| formula | symmetry | case | functional | remark | lowest principal value of the saddle's elastic dipole less the ground state's orientation average (positive if it expands the crystal) [eV] | middle principal value of the saddle's elastic dipole less the ground state's orientation average (positive if it expands the crystal) [eV] | highest principal value of the saddle's elastic dipole less the ground state's orientation average (positive if it expands the crystal) [eV] |
|---|---|---|---|---|---|---|---|
| orthorhombic HfO2 | Pca2_1 | interstitial arsenic diffusion, path: the lowest for long-range travel along one line, charge -1 | hybrid DFT (HSE06) | a rival form or path lies close; not checked against measurements | -18.3 | -4.7 | 8.2 |